First-principles data

F_O defect in amorphous InGaZnO4 with a low mass density of 5.24 g cm⁻³, total charge +1, fluoride configuration, F bonded 1.91 Å from one Ga and 1.99 Å from another | DFT-r2SCAN (remark: a learned potential made the glass) | highest harmonic LVM wavenumber of the defect in a rigid host 423 cm^-1 | net Bader charge of that fluorine atom -0.79 e
interstitial F in amorphous In-Ga-Zn oxide (In:Ga:Zn = 4:1:1), charge -1, as a fluoride ion, with F bonded to In at 2.20 Å, In at 2.26 Å | DFT-r2SCAN (remark: a learned potential made the glass) | highest harmonic LVM wavenumber of the defect in a rigid host 335 cm^-1 | net Bader charge of that fluorine atom -0.81 e